Calculated properties

* a Ge dangling bond (backed by two O and one Ge) near the interface of GeO2 on Ge(001) (model 2), 1.2 Å into the amorphous GeO2 from interface 1: hybrid DFT (HSE06) (remark: one site in one model; a metastable level; this method missed its lab check) Fermi energy relative to the Ge VBM at which charge states +1 and 0 are equally stable 0.62 eV, Fermi energy relative to the Ge VBM at which charge states 0 and -1 are equally stable 0.38 eV
* near-interface O vacancy in Al₂O₃/Ge(001), 1.4 Å inside amorphous Al₂O₃ from interface 1 between Al₂O₃ and the upper (001) surface of Ge, site with 1 Al + 1 Ge coordination: TASK (remark: one site in one model; a metastable level in HSE06; includes a wider rearrangement of the stack; the carrier is trapped on other atoms nearby; not converged with the cell's size; a lower structure may be missing; the same calculation in HSE06 missed its lab check) Fermi energy relative to the Ge VBM at which charge states +2 and +1 are equally stable 0.29 eV
* a Ge dangling bond (backed by three Ge) near the interface of HfO2 on Ge(001), 0.6 Å into the Ge from interface 2, the lower (001) face of Ge against HfO2: hybrid DFT (HSE06) (remark: one site in one model; one charge is only metastable; this method failed its lab check on Si and SiC) Fermi energy relative to the Ge VBM at which charge states +1 and 0 are equally stable -0.29 eV, Fermi energy relative to the Ge VBM at which charge states 0 and -1 are equally stable -0.04 eV